Computed values

1. Ca3Al3TaSi2O14 in P321: DFT-r2SCAN (remark: signs depend on the cell's orientation) second-harmonic coefficient (d11) -0.81 pm/V
2. SrCaTi2N4 in P4mm: DFT-r2SCAN (remark: signs depend on the cell's orientation) second-harmonic coefficient (d31) 4.08 pm/V, second-harmonic coefficient (d33) 0.81 pm/V